First-principles data

Al2Ga2SiO8 in C2/m / MACE-MPA-0 (machine-learned potential) / formation energy -2.61 eV per atom
Ge4ScBi3Te10 in Pm / LAK (remark: doubtful: it includes the strain energy of another functional's geometry) / formation energy -0.17 eV per atom
In2Cu3ScO6 in C2/m / PBEsol / formation energy -1.55 eV per atom
PbLi2O2 in C2/c / PBE / formation energy -1.45 eV per atom
GeZrO3 in Pm-3m / PBE / formation energy -2.06 eV per atom
Sc2TiLa3O9 in Cmmm / WC / formation energy -3.48 eV per atom
YbAl2Sb2 in P-3m1 / PET-OMat-S (machine-learned potential) / formation energy -0.20 eV per atom
Zn8S4Te3Se in P3m1 / PBE+D3(BJ) (remark: doubtful: it includes the strain energy of another functional's geometry) / formation energy -0.58 eV per atom
Al6GaYO12 in P1 / r2SCAN / formation energy -3.14 eV per atom
Mo2Si5C7 in R3m / PBEsol / formation energy 0.01 eV per atom
Ba3NiNb2O9 in P-3m1 / PBE+U / formation energy -3.05 eV per atom
Zn3Cd2Mg3S8 in Cmm2 / r2SCAN / formation energy -1.18 eV per atom
Ta3Li in Pm-3n / optB86b-vdW / formation energy 0.45 eV per atom
WAg2O4 in Fd-3m / r2SCAN (remark: doubtful: it includes the strain energy of another functional's geometry) / formation energy -1.39 eV per atom [experimental value: WAg2O4 (phase not stated): formation enthalpy = -221.2 kcal/mol (298 K)]
Nb4BCS2 in P-3m1 / PBE / formation energy -0.89 eV per atom
Co3Fe5B4 in Cm / LDA / formation energy -0.40 eV per atom